When Ba<sub>2</sub>CoTeO<sub>6</sub> (space group Fm-3m, No. 225) is calculated with r2SCAN+U, the average vibrational frequency of the barium atoms is 116 1/cm, the average vibrational frequency of the cobalt atoms is 182 1/cm, the average vibrational frequency of the tellurium atoms is 259 1/cm and the average vibrational frequency of the oxygen atoms is 391 1/cm.

When K<sub>4</sub>MnBr<sub>6</sub> (space group R-3c, No. 167) is calculated with r2SCAN+U+rVV10, the rms vibrational amplitude of potassium in the c direction at 298 K is 0.162 angstrom, the square root of the mean-square displacement (MSD) of K along an axis normal to c at 298 K is 0.174 angstrom, the rms vibrational amplitude of manganese in the c direction at 298 K is 0.127 angstrom, the square root of the mean-square displacement (MSD) of Mn along an axis normal to c at 298 K is 0.132 angstrom, the rms vibrational amplitude of bromine in the c direction at 298 K is 0.147 angstrom and the square root of the mean-square displacement (MSD) of Br along an axis normal to c at 298 K is 0.151 angstrom.

We ran r2SCAN on Bi<sub>6</sub>SeO<sub>12</sub> (space group R-3, No. 148) (at 300 K) and found that its frequency at which the normalised accumulated lattice thermal conductivity reaches 50% is 39 1/cm and its frequency at which the normalised accumulated lattice thermal conductivity reaches 90% is 179 1/cm.

When AlCrF<sub>5</sub> (space group Immm, No. 71) is calculated with HSE06, the optical dielectric constant is 2.07, the refractive index is 1.44, the linear birefringence is 0.012, the below-bandgap Fresnel reflectance is 0.032 and the electronic contribution to the polarizability is 5.25 Å³ per formula unit.

When Rb<sub>3</sub>P<sub>6</sub>N<sub>11</sub> (space group P4<sub>1</sub>32, No. 213) is calculated with r2SCAN, the square root of the per-axis mean-square displacement (MSD) of Rb at 0 K is 0.053 angstrom, the square root of the per-axis mean-square displacement (MSD) of P at 0 K is 0.038 angstrom and the square root of the per-axis mean-square displacement (MSD) of N at 0 K is 0.053 angstrom.

We ran r2SCAN on GaAl(PO<sub>4</sub>)<sub>2</sub> (space group C2, No. 5) and found that its frequency of the highest phonon mode is 1237 1/cm, its highest zone-centre LO frequency is 1237 1/cm, its average phonon frequency ⟨ω⟩ is 527 1/cm, its first-moment Debye temperature is 1012 K, its largest phonon band gap is 288 1/cm and its E<sub>ZPE</sub> is 98.1 meV per atom.

When WMo<sub>3</sub> (space group Fm-3m, No. 225) is calculated with r2SCAN, the mean linear expansion coefficient α at 100 K is 2.9 ppm/°C, the mean linear expansion coefficient α at 200 K is 4.4 ppm/°C, the mean linear expansion coefficient α at 300 K is 4.8 ppm/°C, the mean linear expansion coefficient α at 400 K is 5.0 ppm/°C, the mean linear expansion coefficient α at 500 K is 5.1 ppm/°C and the mean linear expansion coefficient α at 700 K is 5.2 ppm/°C.

We ran r2SCAN on TiMnCoGe (space group F-43m, No. 216) and found that its square root of the per-axis mean-square displacement (MSD) of Ti at 0 K is 0.038 angstrom, its square root of the per-axis mean-square displacement (MSD) of Mn at 0 K is 0.036 angstrom, its square root of the per-axis mean-square displacement (MSD) of Co at 0 K is 0.037 angstrom and its square root of the per-axis mean-square displacement (MSD) of Ge at 0 K is 0.035 angstrom.

We ran PBEsol with spin–orbit coupling on LaAuSb<sub>2</sub> (space group P4/nmm, No. 129) and found that its Tc with μ* = 0.10 is 1.0 K and its Tc with μ* = 0.16 is 0.27 K.

We ran r2SCAN with spin–orbit coupling on holes in MgBe<sub>2</sub>Se<sub>3</sub> (space group Cc, No. 9) and found that its Seebeck coefficient at 300 K and a carrier concentration of 1e+18 cm⁻³ is 505 μV/K, its Seebeck coefficient at 300 K and a carrier concentration of 1e+19 cm⁻³ is 314 μV/K, its Seebeck coefficient at 300 K and a carrier concentration of 1e+20 cm⁻³ is 155 μV/K and its Seebeck coefficient at 300 K and a carrier concentration of 1e+21 cm⁻³ is 54 μV/K.

We ran r2SCAN on alpha-AlF<sub>3</sub> and found that its explicit (electron-phonon) part of the temperature derivative of the energy gap at 300 K is -1.05 meV/K, its zero-point vibrational correction to the bandgap without lattice expansion is -967 meV and its fixed-lattice el-ph ΔE<sub>g</sub>(300 K) including ZPR is -1124 meV.

When electrons in LiMgAuSn (space group F-43m, No. 216) is calculated with HSE06 with spin–orbit coupling, the peak thermoelectric power factor per relaxation time at 300 K is 0.024 ×10¹⁰ W/(m K² s), the peak thermoelectric power factor per relaxation time at 600 K is 0.22 ×10¹⁰ W/(m K² s) and the peak thermoelectric power factor per relaxation time at 900 K is 1.0 ×10¹⁰ W/(m K² s).

When electrons in Cs<sub>2</sub>PdF<sub>6</sub> (space group Fm-3m, No. 225) is calculated with r2SCAN with spin–orbit coupling (remark: The electrons are so heavy that they may hop rather than move in bands, which the calculation assumes), the Seebeck coefficient at 300 K and a carrier concentration of 1e+18 cm⁻³ is -741 μV/K, the Seebeck coefficient at 300 K and a carrier concentration of 1e+19 cm⁻³ is -543 μV/K, the Seebeck coefficient at 300 K and a carrier concentration of 1e+20 cm⁻³ is -346 μV/K and the Seebeck coefficient at 300 K and a carrier concentration of 1e+21 cm⁻³ is -155 μV/K.

When Rb<sub>3</sub>W<sub>2</sub>Cl<sub>9</sub> (space group P6<sub>3</sub>/mmc, No. 194) is calculated with r2SCAN+U+rVV10, the average vibrational frequency of the rubidium atoms is 61 1/cm, the average vibrational frequency of the tungsten atoms is 127 1/cm and the average vibrational frequency of the chlorine atoms is 176 1/cm.

When electrons in Mg<sub>3</sub>HgSe<sub>4</sub> (space group P-43m, No. 215) is calculated with HSE06 with spin–orbit coupling, the Seebeck coefficient at 900 K and a carrier concentration of 1e+18 cm⁻³ is -416 μV/K, the Seebeck coefficient at 900 K and a carrier concentration of 1e+19 cm⁻³ is -226 μV/K and the Seebeck coefficient at 900 K and a carrier concentration of 1e+20 cm⁻³ is -88 μV/K.

We ran r2SCAN on CaAl2O(BO3)2 (space group R-3c) and found that its optical dielectric constant is 2.40, its ionic dielectric constant ε<sub>ion</sub> is 3.15, its refractive index is 1.55, its linear birefringence is 0.071, its below-bandgap Fresnel reflectance is 0.046 and its electronic contribution to the polarizability is 11.9 Å³ per formula unit.